Simulation summary

Task: estimate the PBEsol + Boltzmann transport with a constant mean free path result for Mg$_{2}$Ru$_{5}$B$_{4}$ (#55) (r²SCAN geometry, c < a < b setting) (remark: the same calculation in r2SCAN missed its lab check; a component's sign depends on the scattering that is assumed; so anisotropic that a polycrystal's value can lie far from the mean).
Answer: ordinary weak-field Hall coefficient at 295 K (negative if electron-like) (field along a) 3.35 ×10⁻¹⁰ m³/C, ordinary weak-field Hall coefficient at 295 K (negative if electron-like) (field along b) 4.46 ×10⁻¹⁰ m³/C, ordinary weak-field Hall coefficient at 295 K (negative if electron-like) (field along c) -2.19 ×10⁻¹⁰ m³/C and ordinary weak-field Hall coefficient at 295 K (negative if electron-like) (averaged over directions) 1.87 ×10⁻¹⁰ m³/C

Task: estimate the LAK + Boltzmann transport with a constant mean free path result for Ni$_{6}$Si$_{2}$B (#189) (after r2SCAN structural relaxation) (remark: the same calculation in r2SCAN missed its lab check; so anisotropic that a polycrystal's value can lie far from the mean).
Answer: ordinary weak-field Hall coefficient at 295 K (negative if electron-like) (field along a) 2.20 ×10⁻¹⁰ m³/C, ordinary weak-field Hall coefficient at 295 K (negative if electron-like) (field along c) -2.25 ×10⁻¹⁰ m³/C and ordinary weak-field Hall coefficient at 295 K (negative if electron-like) (averaged over directions) 0.720 ×10⁻¹⁰ m³/C

Task: estimate the LAK + Boltzmann transport with a constant relaxation time result for rutile TaO$_{2}$ (after r2SCAN structural relaxation) (remark: the same calculation in r2SCAN missed its lab check on Hall coefficients for a constant mean free path; the lattice has imaginary phonons at 295 K in one or more functionals; so anisotropic that a polycrystal's value can lie far from the mean).
Answer: ordinary weak-field Hall coefficient at 295 K (negative if electron-like) (field along a) -1.75 ×10⁻¹⁰ m³/C, ordinary weak-field Hall coefficient at 295 K (negative if electron-like) (field along c) -5.39 ×10⁻¹⁰ m³/C and ordinary weak-field Hall coefficient at 295 K (negative if electron-like) (averaged over directions) -2.96 ×10⁻¹⁰ m³/C

Task: estimate the HSE06 + Boltzmann transport with a constant relaxation time result for PtAg$_{3}$ (#221) (after r2SCAN structural relaxation) (remark: the same calculation in r2SCAN missed its lab check on Hall coefficients for a constant mean free path).
Answer: ordinary weak-field Hall coefficient at 295 K (negative if electron-like) -1.05 ×10⁻¹⁰ m³/C

Task: estimate the r2SCAN + Boltzmann transport with a constant mean free path result for Hf$_{3}$Ni$_{2}$Si$_{3}$ (#63) (structure optimized with r2SCAN, axes chosen so that c > b > a) (remark: this method missed its lab check).
Answer: ordinary weak-field Hall coefficient at 295 K (negative if electron-like) (field along a) -1.01 ×10⁻¹⁰ m³/C, ordinary weak-field Hall coefficient at 295 K (negative if electron-like) (field along b) 1.75 ×10⁻¹⁰ m³/C, ordinary weak-field Hall coefficient at 295 K (negative if electron-like) (field along c) 6.44 ×10⁻¹⁰ m³/C and ordinary weak-field Hall coefficient at 295 K (negative if electron-like) (averaged over directions) 2.40 ×10⁻¹⁰ m³/C

Task: estimate the PBEsol + Boltzmann transport with a constant relaxation time result for W$_{2}$NiP$_{3}$ (#12) (r2SCAN-optimized geometry with lattice parameters b < c < a) (remark: the same calculation in r2SCAN missed its lab check on Hall coefficients for a constant mean free path).
Answer: ordinary weak-field Hall coefficient at 295 K (negative if electron-like) (averaged over directions) 0.169 ×10⁻¹⁰ m³/C

Task: estimate the PBEsol + Boltzmann transport with a constant mean free path result for Pd$_{5}$HgP (#123) (after r2SCAN structural relaxation) (remark: the same calculation in r2SCAN missed its lab check; the mean Hall coefficient's sign depends on the scattering that is assumed).
Answer: ordinary weak-field Hall coefficient at 295 K (negative if electron-like) (field along a) 1.26 ×10⁻¹⁰ m³/C, ordinary weak-field Hall coefficient at 295 K (negative if electron-like) (field along c) 0.870 ×10⁻¹⁰ m³/C and ordinary weak-field Hall coefficient at 295 K (negative if electron-like) (averaged over directions) 1.13 ×10⁻¹⁰ m³/C

Task: estimate the PBEsol + Boltzmann transport with a constant mean free path result for SrCuP (#194) (after r2SCAN structural relaxation) (remark: the same calculation in r2SCAN missed its lab check; it has a gap, or nearly one, in some functional, so may be no metal; the mean Hall coefficient's sign depends on the scattering that is assumed; so anisotropic that a polycrystal's value can lie far from the mean).
Answer: ordinary weak-field Hall coefficient at 295 K (negative if electron-like) (field along a) -37.5 ×10⁻¹⁰ m³/C, ordinary weak-field Hall coefficient at 295 K (negative if electron-like) (field along c) 9.34 ×10⁻¹⁰ m³/C and ordinary weak-field Hall coefficient at 295 K (negative if electron-like) (averaged over directions) -21.9 ×10⁻¹⁰ m³/C

Q: What does r2SCAN + spin-orbit coupling + Boltzmann transport with a constant relaxation time give for YAgSi (#189) (after r2SCAN structural relaxation) (remark: the same calculation in r2SCAN missed its lab check on Hall coefficients for a constant mean free path; so anisotropic that a polycrystal's value can lie far from the mean)?
A: The ordinary weak-field Hall coefficient at 295 K (negative if electron-like) (field along a) is -55.6 ×10⁻¹⁰ m³/C, the ordinary weak-field Hall coefficient at 295 K (negative if electron-like) (field along c) is 82.4 ×10⁻¹⁰ m³/C and the ordinary weak-field Hall coefficient at 295 K (negative if electron-like) (averaged over directions) is -9.61 ×10⁻¹⁰ m³/C.

Task: estimate the r2SCAN + spin-orbit coupling + Boltzmann transport with a constant mean free path result for YAu$_{3}$ (#59) (after r2SCAN structural relaxation, unit cell with a < c < b) (remark: the same calculation in r2SCAN missed its lab check; the mean Hall coefficient's sign depends on the scattering that is assumed).
Answer: ordinary weak-field Hall coefficient at 295 K (negative if electron-like) (field along a) -1.75 ×10⁻¹⁰ m³/C, ordinary weak-field Hall coefficient at 295 K (negative if electron-like) (field along b) 0.494 ×10⁻¹⁰ m³/C, ordinary weak-field Hall coefficient at 295 K (negative if electron-like) (field along c) 3.67 ×10⁻¹⁰ m³/C and ordinary weak-field Hall coefficient at 295 K (negative if electron-like) (averaged over directions) 0.805 ×10⁻¹⁰ m³/C

Task: estimate the LAK + Boltzmann transport with a constant relaxation time result for NiAs-type NiSb (after r2SCAN structural relaxation) (remark: the same calculation in r2SCAN missed its lab check on Hall coefficients for a constant mean free path; the mean Hall coefficient's sign depends on the scattering that is assumed).
Answer: ordinary weak-field Hall coefficient at 295 K (negative if electron-like) (field along a) 1.05 ×10⁻¹⁰ m³/C, ordinary weak-field Hall coefficient at 295 K (negative if electron-like) (field along c) -0.553 ×10⁻¹⁰ m³/C and ordinary weak-field Hall coefficient at 295 K (negative if electron-like) (averaged over directions) 0.514 ×10⁻¹⁰ m³/C

Q: What does r2SCAN + Boltzmann transport with a constant mean free path give for SrCu$_{2}$Sn$_{2}$ (#12) (r2SCAN-optimized geometry with lattice parameters b < c < a) (remark: this method missed its lab check)?
A: The ordinary weak-field Hall coefficient at 295 K (negative if electron-like) (averaged over directions) is 2.25 ×10⁻¹⁰ m³/C.

Q: What does r2SCAN + spin-orbit coupling + Boltzmann transport with a constant relaxation time give for Heusler YPd$_{2}$Pb (after r2SCAN structural relaxation) (remark: the same calculation in r2SCAN missed its lab check on Hall coefficients for a constant mean free path; the lattice has imaginary phonons at 295 K in one or more functionals)?
A: The ordinary weak-field Hall coefficient at 295 K (negative if electron-like) is 3.21 ×10⁻¹⁰ m³/C.

Task: estimate the r2SCAN + spin-orbit coupling + Boltzmann transport with a constant relaxation time result for Zr$_{2}$TlC (#194) (after r2SCAN structural relaxation) (remark: the same calculation in r2SCAN missed its lab check on Hall coefficients for a constant mean free path; so anisotropic that a polycrystal's value can lie far from the mean).
Answer: ordinary weak-field Hall coefficient at 295 K (negative if electron-like) (field along a) 10.2 ×10⁻¹⁰ m³/C, ordinary weak-field Hall coefficient at 295 K (negative if electron-like) (field along c) 2.60 ×10⁻¹⁰ m³/C and ordinary weak-field Hall coefficient at 295 K (negative if electron-like) (averaged over directions) 7.67 ×10⁻¹⁰ m³/C

Task: estimate the PBEsol + Boltzmann transport with a constant mean free path result for LuAlSi (Cmcm) (r2SCAN structure, axes a < c < b) (remark: the same calculation in r2SCAN missed its lab check; the mean Hall coefficient's sign depends on the scattering that is assumed; so anisotropic that a polycrystal's value can lie far from the mean).
Answer: ordinary weak-field Hall coefficient at 295 K (negative if electron-like) (field along a) -0.487 ×10⁻¹⁰ m³/C, ordinary weak-field Hall coefficient at 295 K (negative if electron-like) (field along b) -0.347 ×10⁻¹⁰ m³/C, ordinary weak-field Hall coefficient at 295 K (negative if electron-like) (field along c) 5.32 ×10⁻¹⁰ m³/C and ordinary weak-field Hall coefficient at 295 K (negative if electron-like) (averaged over directions) 1.50 ×10⁻¹⁰ m³/C

Task: estimate the HSE06 + Boltzmann transport with a constant mean free path result for YNiAl$_{2}$ (#63) (after r2SCAN structural relaxation, unit cell with a < c < b) (remark: the same calculation in r2SCAN missed its lab check; a component's sign depends on the scattering that is assumed; so anisotropic that a polycrystal's value can lie far from the mean).
Answer: ordinary weak-field Hall coefficient at 295 K (negative if electron-like) (field along a) -0.663 ×10⁻¹⁰ m³/C, ordinary weak-field Hall coefficient at 295 K (negative if electron-like) (field along b) 4.91 ×10⁻¹⁰ m³/C, ordinary weak-field Hall coefficient at 295 K (negative if electron-like) (field along c) 2.99 ×10⁻¹⁰ m³/C and ordinary weak-field Hall coefficient at 295 K (negative if electron-like) (averaged over directions) 2.41 ×10⁻¹⁰ m³/C

Q: What does r2SCAN + Boltzmann transport with a constant relaxation time give for Ba$_{2}$Mg$_{3}$Si$_{4}$ (#12) (r2SCAN cell and atomic positions, with c > a > b) (remark: this method missed its lab check on Hall coefficients for a constant mean free path; a component's sign depends on the scattering that is assumed)?
A: The ordinary weak-field Hall coefficient at 295 K (negative if electron-like) (averaged over directions) is 37.5 ×10⁻¹⁰ m³/C.

Q: What does r2SCAN + Boltzmann transport with a constant relaxation time give for filled skutterudite LaFe$_{4}$P$_{12}$ (after r2SCAN structural relaxation) (remark: this method missed its lab check on Hall coefficients for a constant mean free path)?
A: The ordinary weak-field Hall coefficient at 295 K (negative if electron-like) is 10.8 ×10⁻¹⁰ m³/C.

Task: estimate the HSE06 + Boltzmann transport with a constant relaxation time result for SrIrGe3 (I4mm) (r2SCAN structure) (remark: the same calculation in r2SCAN missed its lab check on Hall coefficients for a constant mean free path; the mean Hall coefficient's sign depends on the scattering that is assumed).
Answer: ordinary weak-field Hall coefficient at 295 K (negative if electron-like) (field along a) 2.11 ×10⁻¹⁰ m³/C, ordinary weak-field Hall coefficient at 295 K (negative if electron-like) (field along c) 3.98 ×10⁻¹⁰ m³/C and ordinary weak-field Hall coefficient at 295 K (negative if electron-like) (averaged over directions) 2.73 ×10⁻¹⁰ m³/C

Task: estimate the HSE06 + Boltzmann transport with a constant mean free path result for B2 YIn (Pm-3m) (r2SCAN structure) (remark: the same calculation in r2SCAN missed its lab check).
Answer: ordinary weak-field Hall coefficient at 295 K (negative if electron-like) -5.92 ×10⁻¹⁰ m³/C

Q: What does r2SCAN + Boltzmann transport with a constant mean free path give for NiAs-type PdTe (after r2SCAN structural relaxation) (remark: this method missed its lab check; the mean Hall coefficient's sign depends on the scattering that is assumed; the bands' parts of the mean Hall coefficient nearly cancel, so unequal scattering could change even its sign)?
A: The ordinary weak-field Hall coefficient at 295 K (negative if electron-like) (field along a) is -0.330 ×10⁻¹⁰ m³/C, the ordinary weak-field Hall coefficient at 295 K (negative if electron-like) (field along c) is -3.34 ×10⁻¹⁰ m³/C and the ordinary weak-field Hall coefficient at 295 K (negative if electron-like) (averaged over directions) is -1.33 ×10⁻¹⁰ m³/C.

Task: estimate the RPBE + Boltzmann transport with electron-phonon scattering result for Cu3Au-type TiPt$_{3}$ (remark: the same calculation in r2SCAN missed its lab check on Hall coefficients for a constant mean free path).
Answer: ordinary weak-field Hall coefficient at 295 K (negative if electron-like) 30.5 ×10⁻¹⁰ m³/C and phonon-limited Hall mobility at 295 K 210 cm²/(V s)

Task: estimate the LAK + Boltzmann transport with a constant mean free path result for Ni3S2 (R32) (r2SCAN structure) (remark: the same calculation in r2SCAN missed its lab check).
Answer: ordinary weak-field Hall coefficient at 295 K (negative if electron-like) (field along a) -0.863 ×10⁻¹⁰ m³/C, ordinary weak-field Hall coefficient at 295 K (negative if electron-like) (field along c) -1.42 ×10⁻¹⁰ m³/C and ordinary weak-field Hall coefficient at 295 K (negative if electron-like) (averaged over directions) -1.05 ×10⁻¹⁰ m³/C

Task: estimate the LAK + Boltzmann transport with a constant relaxation time result for Ti$_{5}$CuSb$_{3}$ (#193) (after r2SCAN structural relaxation) (remark: the same calculation in r2SCAN missed its lab check on Hall coefficients for a constant mean free path; so anisotropic that a polycrystal's value can lie far from the mean).
Answer: ordinary weak-field Hall coefficient at 295 K (negative if electron-like) (field along a) 6.96 ×10⁻¹⁰ m³/C, ordinary weak-field Hall coefficient at 295 K (negative if electron-like) (field along c) -17.1 ×10⁻¹⁰ m³/C and ordinary weak-field Hall coefficient at 295 K (negative if electron-like) (averaged over directions) -1.07 ×10⁻¹⁰ m³/C

Task: estimate the r2SCAN + Boltzmann transport with a constant relaxation time result for LaIrSi$_{3}$ (#107) (after r2SCAN structural relaxation) (remark: this method missed its lab check on Hall coefficients for a constant mean free path).
Answer: ordinary weak-field Hall coefficient at 295 K (negative if electron-like) (field along a) 1.26 ×10⁻¹⁰ m³/C, ordinary weak-field Hall coefficient at 295 K (negative if electron-like) (field along c) 3.23 ×10⁻¹⁰ m³/C and ordinary weak-field Hall coefficient at 295 K (negative if electron-like) (averaged over directions) 1.92 ×10⁻¹⁰ m³/C

Q: What does PBEsol + Boltzmann transport with a constant mean free path give for 1T-IrTe$_{2}$ (after r2SCAN structural relaxation) (remark: the same calculation in r2SCAN missed its lab check; without dispersion, so weakly bound layers or chains may lie too far apart; the mean Hall coefficient's sign depends on the scattering that is assumed)?
A: The ordinary weak-field Hall coefficient at 295 K (negative if electron-like) (field along a) is 1.93 ×10⁻¹⁰ m³/C, the ordinary weak-field Hall coefficient at 295 K (negative if electron-like) (field along c) is 3.62 ×10⁻¹⁰ m³/C and the ordinary weak-field Hall coefficient at 295 K (negative if electron-like) (averaged over directions) is 2.49 ×10⁻¹⁰ m³/C.

Task: estimate the r2SCAN + Boltzmann transport with a constant relaxation time result for C15 HfW2 (Fd-3m) (r2SCAN structure) (remark: this method missed its lab check on Hall coefficients for a constant mean free path; the mean Hall coefficient's sign depends on the scattering that is assumed).
Answer: ordinary weak-field Hall coefficient at 295 K (negative if electron-like) 0.966 ×10⁻¹⁰ m³/C

Q: What does PBEsol + Boltzmann transport with a constant mean free path give for YCuAs2 (P4/nmm) (r2SCAN structure) (remark: the same calculation in r2SCAN missed its lab check; the mean Hall coefficient's sign depends on the scattering that is assumed; so anisotropic that a polycrystal's value can lie far from the mean)?
A: The ordinary weak-field Hall coefficient at 295 K (negative if electron-like) (field along a) is 1.31 ×10⁻¹⁰ m³/C, the ordinary weak-field Hall coefficient at 295 K (negative if electron-like) (field along c) is 2.31 ×10⁻¹⁰ m³/C and the ordinary weak-field Hall coefficient at 295 K (negative if electron-like) (averaged over directions) is 1.64 ×10⁻¹⁰ m³/C.

Task: estimate the PBEsol + Boltzmann transport with a constant relaxation time result for β-LuAlB$_{4}$ (r²SCAN geometry, c < a < b setting) (remark: the same calculation in r2SCAN missed its lab check on Hall coefficients for a constant mean free path; so anisotropic that a polycrystal's value can lie far from the mean).
Answer: ordinary weak-field Hall coefficient at 295 K (negative if electron-like) (field along a) -0.708 ×10⁻¹⁰ m³/C, ordinary weak-field Hall coefficient at 295 K (negative if electron-like) (field along b) 2.95 ×10⁻¹⁰ m³/C, ordinary weak-field Hall coefficient at 295 K (negative if electron-like) (field along c) -6.24 ×10⁻¹⁰ m³/C and ordinary weak-field Hall coefficient at 295 K (negative if electron-like) (averaged over directions) -1.33 ×10⁻¹⁰ m³/C

Task: estimate the r2SCAN + Boltzmann transport with a constant mean free path result for LaPdGa6 (P4/mmm) (r2SCAN structure) (remark: this method missed its lab check; so anisotropic that a polycrystal's value can lie far from the mean).
Answer: ordinary weak-field Hall coefficient at 295 K (negative if electron-like) (field along a) 8.21 ×10⁻¹⁰ m³/C, ordinary weak-field Hall coefficient at 295 K (negative if electron-like) (field along c) 3.16 ×10⁻¹⁰ m³/C and ordinary weak-field Hall coefficient at 295 K (negative if electron-like) (averaged over directions) 6.53 ×10⁻¹⁰ m³/C

Q: What does r2SCAN + Boltzmann transport with electron-phonon scattering give for CaAu (#63) (a < c < b) (remark: this method missed its lab check on Hall coefficients for a constant mean free path)?
A: The ordinary weak-field Hall coefficient at 295 K (negative if electron-like) (field along a) is -0.983 ×10⁻¹⁰ m³/C, the ordinary weak-field Hall coefficient at 295 K (negative if electron-like) (field along b) is 0.381 ×10⁻¹⁰ m³/C, the ordinary weak-field Hall coefficient at 295 K (negative if electron-like) (field along c) is 0.638 ×10⁻¹⁰ m³/C and the ordinary weak-field Hall coefficient at 295 K (negative if electron-like) (averaged over directions) is 0.012 ×10⁻¹⁰ m³/C.

Q: What does HSE06 + Boltzmann transport with a constant relaxation time give for Y$_{6}$Pt$_{13}$Ga$_{4}$ (#229) (after r2SCAN structural relaxation) (remark: the same calculation in r2SCAN missed its lab check on Hall coefficients for a constant mean free path; the mean Hall coefficient's sign depends on the scattering that is assumed)?
A: The ordinary weak-field Hall coefficient at 295 K (negative if electron-like) is -7.18 ×10⁻¹⁰ m³/C.